Simulation summary

crystal & space group & functional & remark & ΔE_f [eV/atom] & experiment \\
\hline
AgGaSSe & Cc, #9 & DFT-PBEsol & - & -0.46 & - \\
KAu4In6 & P-6m2 & DFT-PBEsol & - & -0.28 & - \\
ScPb2NbO6 & Amm2, #38 & RPBE & doubtful: it includes the strain energy of another functional's geometry & -2.19 & - \\
HfCrCN & R3m, #160 & DFT-PBE & - & -0.73 & - \\
Hf2ZrSnS8 & R3m, #160 & DFT (r2SCAN) & doubtful: it includes the strain energy of another functional's geometry & -1.13 & - \\
Ni4GeSi3 & R3, #146 & SCAN & doubtful: it includes the strain energy of another functional's geometry & -0.33 & - \\
Ta3SbO10 & Pm, #6 & BLYP & doubtful: it includes the strain energy of another functional's geometry & -2.53 & - \\
cadmium gallate & I-4, #82 & DFT-PBEsol & - & -1.63 & CdGa2O4 (cubic): formation enthalpy -1355.6 kJ/mol (298 K) \\
BaAl2HfO6 & Imm2, #44 & DFT (LDA) & - & -3.56 & - \\
In2GaSb2As & Cm, #8 & TPSS & doubtful: it includes the strain energy of another functional's geometry & -0.13 & - \\
Hg3Zn3SSe5 & P3m1, #156 & DFT-PBE & doubtful: it includes the strain energy of another functional's geometry & -0.43 & - \\
SrHfBr2 & P-3m1, #164 & PET-MAD-S 1.6 (machine-learned potential) & - & -0.81 & - \\
NbWO5 & Amm2 & DFT-PBEsol & - & -2.39 & - \\
Si2CO6 & C222, #21 & SevenNet-0+D3(BJ) (machine-learned potential) & - & -2.16 & - \\
PbGeP2 & I-42d, #122 & DFT-PBEsol & - & 0.11 & - \\
WMoN2 & P3m1, #156 & DFT-PBE & - & -0.31 & - \\
InGaO3 & R-3 & DFT (r2SCAN) & - & -1.93 & - \\
WRe3Se3Te5 & P3m1 & vdW-DF-C09 & doubtful: it includes the strain energy of another functional's geometry & 0.15 & - \\
rock-salt InN & Fm-3m & PET-OMat-S (machine-learned potential) & - & 0.25 & InN (wurtzite, P63mc): formation enthalpy -4.6 kcal/mol, or -0.0997 eV/atom (298 K) \\
Sc2CdS4 & Fd-3m, #227 & optB88-vdW & - & -1.85 & - \\
NaFeTi2F11 & C2/m & PBE+U & - & -3.41 & - \\
Zn2SnTe3 & P3m1, #156 & rev-vdW-DF2 & - & -0.25 & - \\
ScGa2Al3N6 & P3m1, #156 & DFT (r2SCAN) & doubtful: it includes the strain energy of another functional's geometry & -1.33 & - \\
Hf2Pt2S7Se & Cm, #8 & rSCAN & doubtful: it includes the strain energy of another functional's geometry & -1.03 & - \\